Q: What does MACE-MPA-0 (machine-learned potential) give for Ti<sub>2</sub>MoWCo<sub>6</sub>Pt<sub>6</sub> in #121?
A: The E<sub>form</sub> is -0.3 eV per atom.

Q: What does SevenNet-l3i5 (machine-learned potential) give for CuGeNO in Pmc21?
A: The Hill-averaged shear modulus G<sub>H</sub> is 38.10 GPa, the VRH-averaged elastic modulus E is 91.91 GPa, the Poisson's ratio (Hill) is 0.206, the speed of sound (longitudinal, polycrystalline) is 4.540 km s⁻¹, the transverse elastic wave velocity in the polycrystal is 2.762 km s⁻¹ and the Debye temperature derived from elastic moduli is 378.6 K.